Simulation summary

Crystal	Symmetry	System	Method	Remark	Result
GaN	-	F_N-Ca_Ga complex, charge 0, spin 1/2, about C1 symmetry, nucleus: N with 4 Ga at 1.95 to 1.96 Å, 1.96 Å from the atom with the most spin	hybrid DFT (HSE06)	this charge is never the stable one	isotropic hyperfine parameter A_iso of ¹⁴N 18.9 MHz; ¹⁴N anisotropic hyperfine constant b (A∥ = a + 2b) 2.18 MHz; quadrupolar coupling constant CQ for nitrogen-14 0.10 MHz; EFG asymmetry (Vxx − Vyy)/Vzz 0.76; spin density integrated over the atom's Voronoi cell 0.046 electrons; local s-channel spin population (PAW-sphere projection) 0.006 electrons
SiO2(101) (α-cristobalite, single SiOH: 4.9 nm⁻²)	-	C atom (bonded to 3 H and C; one of 3 alike) of intact adsorbed Sc(MeCp)3, θ = 0.61 nm⁻²	r2SCAN+rVV10	partly dissociated, with a bond stretched by over 18%	d_C-H 1.09 angstrom; interatomic distance between bonded C atoms 1.50 angstrom; vertical offset Δz from the highest non-H atom of the pre-adsorption surface 4.8 angstrom
bare rutile SnO2(110)	-	ordered monolayer of the alcohol C10H5F17O (R-OH → RO* + H*, R = 1H,1H,2H,2H-perfluorodecyl, H* on a surface anion), 2.33 molecules per nm², 1 per cell	rev-vdW-DF2	sensitive to the slab's thickness	total number of gauche linkages in the tails 0 per cell; mean molecule–substrate bond count 1 per molecule; O(molecule)–Sn(surface) bond length 2.08 angstrom
P on Si's site with added H near the interface of nitrided SiO2 on 4H-SiC(11-20)	-	distance 2.2 Å from interface 1 into 4H-SiC	HISS	one site in one model; its depth differs with its charge; not checked against measurements	dissociation energy for release of a free H atom, defect charge q = +1 in both initial and final states 0.62 eV; hydrogen binding energy referenced to the isolated atom (εF = E_VBM of 4H-SiC, positive if favorable) 3.61 eV; H binding energy Eb (free-atom reference, positive if bound, EF at 4H-SiC midgap) 1.78 eV; binding energy with respect to free atomic hydrogen for a Fermi level at the 4H-SiC conduction-band edge (positive means favourable) 2.18 eV
C	Fd-3m, #227	Au_C, charge -1, spin 1, about C3v symmetry, nucleus: C with 4 C at 1.50 to 1.57 Å, 2.57 Å from the atom with the most spin, mean of 6 alike	hybrid DFT (HSE06)	-	principal ¹³C hyperfine coupling constant of smallest magnitude -5.46 MHz; intermediate-magnitude principal value of the ¹³C hyperfine tensor -6.35 MHz; ¹³C hyperfine tensor eigenvalue with the largest absolute value -7.39 MHz; core contribution to A_iso(¹³C) 0.90 MHz
one additional Co atom in an sp²-bonded amorphous BN network	-	q = 0, ensemble mean over amorphous models, lowest-energy site in each	DFT (r2SCAN)	this method missed its lab check; the glass is a bond-switching model; charge or spin leaves the guest in some cells; an electronic state is unsure	shortest interatomic distance from Co 1.93 angstrom
amorphous In-Zn oxide (In:Zn = 1:5)	-	O atom (bonded to 1 In and 3 Zn; 3.52 Å from the defect) at an O vacancy holding one H (charge -1; as H on metal; the missing O was bonded to 1 In and 3 Zn; nearest metals Zn at 1.9 Å, Zn at 2.0 Å, Zn at 2.1 Å, In at 2.6 Å and Zn at 3.1 Å)	LAK on r2SCAN geometries	such values missed their lab check; a learned potential made the glass; metals trap two of the electrons, and in HSE06 such forms are almost never as stable as charge +1	¹⁷O NMR quadrupolar coupling parameter C_Q -3.02 MHz
the reaction Si3H8* → SiH3SiH2* + SiH3* on Si-terminated tetragonal WSi2(112) precovered with 6.4 Br per nm²	-	1.24 nm² cell	harmonic transition-state theory on RPBE//rev-vdW-DF2	the surface itself rearranges; the layer has a lower arrangement that the search missed; the layer rearranges into a higher form than its reference, and a lower one may exist; DFT didn't follow the whole path; the reactant is unbound in this method, so this means little	log10 of the forward rate constant in s⁻¹ at 200 °C -21.0; log10 of the forward rate constant in s⁻¹ at 300 °C -15.5; log10 of the forward rate constant in s⁻¹ at 400 °C -11.6
the gas-phase reaction Hf(CH3)2Cp2 + SiCl(OSiH3)3 → Hf(CH3)Cp2Cl + Si(CH3)(OSiH3)3	-	second reactant: a molecular model of a chloride; surface modeled: silica	transition-state theory with Eckart tunneling on PW6B95-D3(BJ)//ωB97X-D3(BJ)	not checked against measurements; part of the path wasn't followed, so the barrier may be higher	log10 k at 100 °C (high-pressure limit, k in cm³ molecule⁻¹ s⁻¹) -32.5; log10 k at 200 °C (high-pressure limit, k in cm³ molecule⁻¹ s⁻¹) -29.4; log10 k at 300 °C (high-pressure limit, k in cm³ molecule⁻¹ s⁻¹) -27.4; log10 k at 400 °C (high-pressure limit, k in cm³ molecule⁻¹ s⁻¹) -25.9
Hf-O bond breaking by H2O in the water-solvated Hf(OH)3-OHf(OH)3 cluster model of HfO2	-	pure-water hydrolysis, 4 explicit water molecules added	LC-ωPBE-D3(BJ)/SMD//B3LYP-D4	this method missed its lab check; includes the metal's uptake of water; the metal may hold too few waters; forms with a further bridge, which can be much lower, were left out	ΔG(separated reactants → reactant complex) at 25 °C -116.4 kJ mol⁻¹; transition-state Gibbs energy with respect to the separated reactants (Hf–O scission, 25 °C) -56.9 kJ mol⁻¹; ΔG of the product complex vs. separated reactants (25 °C) -89.5 kJ mol⁻¹
the transition state of the gas-phase silylation Ti(N(CH3)2)2Cl2 + Si2H6 → Ti(N(CH3)2)2(SiH3)Cl + SiH3Cl	-	singlet path	ωB97X-D3(BJ)	-	breaking Ti–Cl bond length 2.50 angstrom; Ti–Cl Mayer BO (bond being broken) 0.54; length of the Si-Si bond being cleaved 2.73 angstrom; Mayer BO (Si-Si, breaking) 0.39; interatomic distance R(Ti-Si) of the incipient bond 2.63 angstrom; Mayer bond order of the forming Ti-Si bond 0.65
4H-SiC	-	Si_C-F_C complex, 4H polytype, charge 0, spin 1/2, on the quasi-cubic site of C and the quasi-cubic site of C, about C1 symmetry, nucleus: Si with 4 Si at 2.17 to 2.21 Å, part of the defect, 3.51 Å from the atom with the most spin	hybrid DFT (HSE06)	-	spin density integrated over the atom's Voronoi cell 0.015 electrons; local s-channel spin population (PAW-sphere projection) 0.001 electrons; net p-electron spin within the atom's projector augmented-wave sphere 0.006 electrons
a-InZnO (In:Zn = 1:1)	-	O atom (bonded to 4 In at 2.03 to 2.32 Å), pristine, quenched model 6	r2SCAN with semicore states	such values missed their lab check; a learned potential made the glass	¹⁷O NMR quadrupolar coupling parameter C_Q -4.48 MHz
reaction MoO* → Mo* + O* on Si-terminated Mo3Si(110) precovered with 14.8 Si per nm²	-	periodic surface cell of 1.35 square nanometres	optB88-vdW//rev-vdW-DF2	this method puts whole depositions too far uphill; the surface itself rearranges; an adsorbed state may be short-lived; the layer has a lower arrangement that the search missed	ΔE_rxn (species adsorbed separately) -0.85 eV
HfO2	Pca21	Ti on Hf's site next to Zr on Hf's site, charge -1, spin 1/2, about C1 symmetry, nucleus: Hf with 7 O at 2.05 to 2.26 Å, 3.54 Å from the atom with the most spin	hybrid DFT (HSE06)	hardly checked against measurements for such a metal; the electron may be partly the host's own; the isotropic part lacks core polarization	A_iso(¹⁷⁷Hf) 4.73 MHz; ¹⁷⁷Hf dipolar HFC A_dip (A∥ = A_iso + 2A_dip) 0.20 MHz
gas-phase protolysis Ir(CH2CHCHCH2)Cp + CH3OH → Ir(CH2CHCHCH2)(CH3O) + CpH	-	-	transition-state theory with Eckart tunneling on r2SCAN-D4//ωB97X-D3(BJ)	the same calculation in ωB97M-V missed its lab check on rates	log10 k at 100 °C (high-pressure limit, k in cm³ molecule⁻¹ s⁻¹) -29.8; log10 k at 200 °C (high-pressure limit, k in cm³ molecule⁻¹ s⁻¹) -26.3; log10 k at 300 °C (high-pressure limit, k in cm³ molecule⁻¹ s⁻¹) -24.1; log10 k at 400 °C (high-pressure limit, k in cm³ molecule⁻¹ s⁻¹) -22.6
the reaction Ru(CO)4* → Ru(CO)3* + CO* on Ru/Si-terminated CsCl-type RuSi(110) precovered with 3.1 N(CH3)2 per nm²	-	0.97 nm² cell	optB88-vdW//rev-vdW-DF2	the same calculation in rev-vdW-DF2 missed its lab check on clean surfaces' barriers; the surface itself rearranges	activation barrier relative to the adsorbed reactant 0.86 eV; transition-state energy relative to the gas-phase reactant -2.63 eV
dangling bond of Ge3≡Ge• type near the Ge(001)/HfO2 interface	-	0.7 Å into the Ge from interface 2, the lower (001) face of Ge against HfO2, total charge 0, reaction: among the atoms of Ge• + HCl, a step that breaks Ge-Ge, Hf-O and O-H and forms Ge-H and Hf-Cl	hybrid DFT (HSE06)	one path at one site in one model; an end point may not be fully relaxed; not checked against measurements	EIS − E(DB⁰) − E(HCl, gas) -1.30 eV
NbSi2	P6222, #180	cobalt diffusing by the vacancy mechanism, substitutional on the Nb site, paired with a Nb vacancy, chemical potentials limited by the elemental phases or spontaneous vacancy formation, competing compounds neglected	optB86b-vdW on r2SCAN geometries	the same calculation in r2SCAN missed its lab check; an upper bound; diffusion in real samples may be far faster	Q with thermal equilibrium vacancies (Nb-rich limit) 7.90 eV; Q with thermal equilibrium vacancies (Si-rich limit) 6.31 eV
TiTaN2	I41/amd	Be migration by the vacancy mechanism, an ordered alloy, on N's site, paired with a vacancy of N	PBEsol on r2SCAN geometries	the same calculation in r2SCAN missed its lab check	Ea for diffusion at constant cv 1.88 eV
Pt	Fm-3m, #225	migration of the bromine interstitial, at the energy maximum along the 3D migration pathway, Br 8-fold coordinated by Pt, host Pt pushed off regular sites	DFT (r2SCAN)	run without spin, though r2SCAN would give the crystal moments	shortest Br-Pt interatomic distance 2.25 angstrom; Br offset from the closest perfect-lattice Pt position (a vacancy) 1.45 angstrom; jump length λ of the bromine atom 1.09 angstrom
Mg migration along the Σ5 (310)[001] symmetric tilt grain boundary in fcc Al	-	-	DFT (r2SCAN)	this method missed its lab check	migration energy of the Mg–vacancy pair on Al sites along [001] 0.86 eV; migration energy of the Mg–vacancy pair on Al sites along [1-30] 1.04 eV; migration energy of the Mg interstitial or interstitialcy along [001] 1.03 eV; migration energy of the Mg interstitial or interstitialcy along [1-30] 1.19 eV
amorphous oxide with a metal composition of In:Ga:Zn = 1:2:1	-	Ga atom (neighbours O at 1.88, 1.89, 1.89, 1.92 and 2.24 Å; nearest metal Zn at 2.92 Å; 2.38 Å from the defect) at interstitial H (charge +1; as a hydroxyl; nearest metals Ga at 2.4 Å, Ga at 2.4 Å, Zn at 2.6 Å, Zn at 2.7 Å and In at 2.8 Å)	HSE06 ΔSCF on r2SCAN geometries	not checked against measurements; a learned potential made the glass; without the cell's charged background, about 0.2 eV higher per unit of positive charge	Ga 2p core-level binding energy shift relative to the Ga average in the defect-free film 0.51 eV
Ru(0001) with no preadsorbed species	-	band of the C-H stretch of CH bonded to two C, Pt and Ru (4 modes per cell) at the reacting site after the step Pt(MeCp)Me3 → C9H15Pt* + H* (Pt(MeCp)Me3 dissociates at a C-H bond of the ring's methyl), slab model with a cell area of 1.0 nm²	r2SCAN+rVV10	such values missed their lab check in r2SCAN+rVV10; the product may have lower forms	lower end of the band's harmonic frequency range 3156 cm^-1; ν̃_harm of the band's highest-wavenumber component 3176 cm^-1
gaseous NEtMe2	-	name: ethyldimethylamine	binary-encounter-Bethe (BEB) theory on G0W0 levels//ωB97X-D3(BJ)	not checked against measurements	70 eV total electron ionisation (EI) cross-section 14.6 Å²; 100 eV total electron ionisation (EI) cross-section 14.2 Å²; 200 eV total electron ionisation (EI) cross-section 11.2 Å²; 500 eV total electron ionisation (EI) cross-section 6.55 Å²; 1000 eV total electron ionisation (EI) cross-section 3.96 Å²
ZrC	Fm-3m, #225	Rh_C	PBEsol on r2SCAN geometries	not checked against measurements	dissolution energy of Rh with bulk Rh and diamond as reference states 4.42 eV
hexagonal La2O3	-	Zr_La-Y_La complex, charge 0, spin 1/2, about Cs symmetry, nucleus: La with 7 O at 2.39 to 2.79 Å, 3.5 Å from the atom with the most spin, mean of 2 alike	hybrid DFT (HSE06)	this charge is never the stable one	spin density integrated over the atom's Voronoi cell 0.069 electrons; net p-electron spin within the atom's projector augmented-wave sphere 0.002 electrons; Nd↑ − Nd↓ in the atom's PAW sphere 0.028 electrons; f-electron spin density integrated over the atomic PAW sphere 0.008 electrons
amorphous oxide with a metal composition of In:Ga:Zn = 3:1:2	-	Ga atom (bonded to 5 O; to 4 O without the defect; 2.88 Å from the defect) at interstitial H (charge -1; as a hydroxyl; nearest metals Zn at 2.4 Å, Zn at 2.5 Å, Ga at 2.9 Å, Ga at 3.2 Å and In at 3.3 Å)	DFT (r2SCAN)	such values missed their lab check; a learned potential made the glass; it may ionize in a larger cell; metals trap two of the electrons, and in HSE06 such forms are almost never as stable as charge +1; includes a lasting rearrangement of the glass	⁷¹Ga quadrupole coupling C_Q (eQV_zz/h) 5.2 MHz; electric-field-gradient (EFG) asymmetry η 0.12
single Ar atom inserted into amorphous Ti35Si22N43	-	in one cell, at the highest saddle of the easiest endless path, with nearby atoms Ti 2.49, N 2.51, Ti 2.52, N 2.56, Si 2.56, Si 2.63, N 2.68, N 2.68, N 2.78, Ti 3.00 Å away, without zero-point energy	PBEsol on rescaled r2SCAN geometries	not checked against measurements; for H in metallic glasses such barriers are mostly above the measured ones; a learned potential made the glass	activation energy for permeation per atom, referenced to gaseous Ar 6.87 eV
α-AlF3(01-12) at its sixfold site	-	reaction Al* + 3 F* + 2 PMe3(g) → Al vacancy + AlF3(PMe3)2(g) at a top Al atom (originally bonded to 6 F), 1.92 nm² cell	ωB97M-V//r2SCAN+rVV10	not checked against measurements	overall ΔE per removed atom 3.41 eV
(2×1) O/W(110) surface (1/2 ML O in 3-fold hollows) with an additional 3.5 adsorbed F per nm²	-	removal of one surface atom as W(g), in-plane supercell area: 1.13 nm2	r2SCAN+rVV10	not checked against measurements; an upper bound	lowest removal energy found among the sites, with any ligands supplied by the surface 9.68 eV
ZrO2:Ga (Pca2₁, 6.25% cation-site substitution, 1.56% of O sites vacant for charge balance)	-	ε = +1% (biaxial), (111) film, Zr30Ga2O63 SQS supercell, uniform P reversal, oxygen moving across the cation planes via a Pbcm structure	r2SCAN+rVV10	-	mean distance moved by the anions relative to the cations 0.785 angstrom; effective anion charge averaged over the switching path -2.01 e